{"compound": "trigonal In3NAs2", "space_group": "P3m1", "system": "+2% isotropic strain within the (10-10) plane", "method": "PBEsol", "density of states N(E) averaged over approximately EF ± 0.2 eV [states/eV per atom]": 0.143, "E_strained − E_unstrained [meV per atom]": 6.249, "average in-plane stress (tensile positive) [GPa]": 2.147}
{"compound": "orthorhombic Hf2AlSi2", "space_group": "Immm", "method": "SG4", "density of states N(E) averaged over approximately EF ± 0.2 eV [states/eV per atom]": 0.403, "Hill-averaged shear modulus GH [GPa]": 88.34, "Young's modulus (Voigt–Reuss–Hill average) [GPa]": 221.5, "isotropic Poisson ratio (VRH)": 0.254, "isotropic aggregate VP [km/s]": 5.482, "transverse acoustic velocity vT in polycrystalline form [km/s]": 3.149}
{"compound": "tetragonal ordered Cd0.5Zn0.5Ga3", "space_group": "P4/mmm", "method": "r2SCAN+D3(BJ)", "density of states N(E) averaged over approximately EF ± 0.2 eV [states/eV per atom]": 0.337}
{"compound": "orthorhombic NbRu4Al3", "space_group": "Pmmm", "method": "MS1", "density of states N(E) averaged over approximately EF ± 0.2 eV [states/eV per atom]": 0.499}
{"compound": "tetragonal Zr2ZnIn", "space_group": "I4/mmm", "method": "HSE06", "density of states N(E) averaged over approximately EF ± 0.2 eV [states/eV per atom]": 0.621, "average Fermi velocity [10⁵ m/s]": 4.730}
{"compound": "tetragonal Y2SiTe", "space_group": "P4/mmm", "method": "HSEsol", "density of states N(E) averaged over approximately EF ± 0.2 eV [states/eV per atom]": 0.188, "average Fermi velocity [10⁵ m/s]": 6.170, "Hill-averaged shear modulus GH [GPa]": 40.26, "Young's modulus (Voigt–Reuss–Hill average) [GPa]": 102.0, "C11 [GPa]": 115.7, "C12 [GPa]": 79.52}
{"compound": "cubic MnSn", "space_group": "P213", "method": "HISS", "density of states N(E) averaged over approximately EF ± 0.2 eV [states/eV per atom]": 0.422, "spin polarization ratio near the Fermi energy [%]": -23.65, "maximum local spin moment [μ_B]": 4.465}
{"compound": "SrRhNi", "space_group": "Imma", "method": "LDA", "density of states N(E) averaged over approximately EF ± 0.2 eV [states/eV per atom]": 0.883}
{"compound": "tetragonal MoCuAl2", "space_group": "P4/mmm", "method": "OFR2", "density of states N(E) averaged over approximately EF ± 0.2 eV [states/eV per atom]": 0.429, "average Fermi velocity [10⁵ m/s]": 4.394, "spin polarization ratio near the Fermi energy [%]": 30.60, "maximum local spin moment [μ_B]": 0.467}
{"compound": "cubic NbPt3", "space_group": "Pm-3m", "method": "LDA", "density of states N(E) averaged over approximately EF ± 0.2 eV [states/eV per atom]": 1.370, "average Fermi velocity [10⁵ m/s]": 2.356}
{"compound": "tetragonal Ba2TiTaO6", "space_group": "P4/mmm", "method": "HSE06", "density of states N(E) averaged over approximately EF ± 0.2 eV [states/eV per atom]": 0.201}
{"compound": "hexagonal Ti4GaSn", "space_group": "P-6m2", "system": "-4.5% isotropic strain within the (11-20) plane", "method": "HSE06", "density of states N(E) averaged over approximately EF ± 0.2 eV [states/eV per atom]": 0.632, "E_strained − E_unstrained [meV per atom]": 63.66, "average in-plane stress (tensile positive) [GPa]": -14.62}
{"compound": "tetragonal CaZn2SnSi", "space_group": "I-4m2", "method": "PBEsol", "density of states N(E) averaged over approximately EF ± 0.2 eV [states/eV per atom]": 0.162, "polarization-averaged intraband plasma energy [eV]": 5.349, "ωp (basal plane) [eV]": 6.410, "Drude ħω_p (c-axis component) [eV]": 1.916, "orientation-averaged ρλ product [10⁻¹⁶ Ω m²]": 18.30, "(ρλ)_ab [10⁻¹⁶ Ω m²]": 12.89}
{"compound": "orthorhombic Ca2RhNi2", "space_group": "Immm", "method": "r²SCAN", "density of states N(E) averaged over approximately EF ± 0.2 eV [states/eV per atom]": 0.565, "polarization-averaged intraband plasma energy [eV]": 3.485, "orientation-averaged ρλ product [10⁻¹⁶ Ω m²]": 20.48}
{"compound": "CsCl-type FeSi", "system": "+2% isotropic strain within the (110) plane", "method": "PBEsol", "remark": "doubtful: the average over energy may be far from the value at the Fermi level itself, and can even change the other way", "density of states N(E) averaged over approximately EF ± 0.2 eV [states/eV per atom]": 0.357}
{"compound": "TiTe", "space_group": "Pnma", "method": "PBEsol+SOC", "density of states N(E) averaged over approximately EF ± 0.2 eV [states/eV per atom]": 0.739}
{"compound": "rhombohedral Hf2Mn3Ga", "space_group": "R-3m", "method": "HISS", "density of states N(E) averaged over approximately EF ± 0.2 eV [states/eV per atom]": 0.450, "Hill-averaged shear modulus GH [GPa]": 79.59, "Young's modulus (Voigt–Reuss–Hill average) [GPa]": 205.1, "C11 [GPa]": 301.3, "C12 [GPa]": 177.5, "C13 [GPa]": 73.54}
{"compound": "hexagonal ZrVB4", "space_group": "P6/mmm", "method": "HSEsol+SOC", "density of states N(E) averaged over approximately EF ± 0.2 eV [states/eV per atom]": 0.250}
{"compound": "orthorhombic TiCuZnCd", "space_group": "Pmmm", "system": "constrained to the TiCuZnAl lattice", "method": "rSCAN", "density of states N(E) averaged over approximately EF ± 0.2 eV [states/eV per atom]": 0.998, "average Fermi velocity [10⁵ m/s]": 3.281}
{"compound": "tetragonal AgSn", "space_group": "P4/nmm", "method": "HSE03+SOC", "density of states N(E) averaged over approximately EF ± 0.2 eV [states/eV per atom]": 0.343}
{"compound": "orthorhombic SnGe5", "space_group": "Imm2", "system": "+4.5% isotropic strain within the (010) plane", "method": "rSCAN", "density of states N(E) averaged over approximately EF ± 0.2 eV [states/eV per atom]": 0.051}
{"compound": "CsCl-type TiRu", "system": "uniaxial [111] strain of -3%", "method": "WC", "density of states N(E) averaged over approximately EF ± 0.2 eV [states/eV per atom]": 0.256, "average Fermi velocity [10⁵ m/s]": 7.216}
{"compound": "tetragonal TiTa2Mo5", "space_group": "I4/mmm", "method": "mBEEF", "remark": "doubtful: the average over energy may be far from the value at the Fermi level itself, and can even change the other way", "density of states N(E) averaged over approximately EF ± 0.2 eV [states/eV per atom]": 0.716}
{"compound": "L12 Pt3In", "space_group": "Pm-3m", "method": "LDA", "density of states N(E) averaged over approximately EF ± 0.2 eV [states/eV per atom]": 0.741, "average Fermi velocity [10⁵ m/s]": 4.038}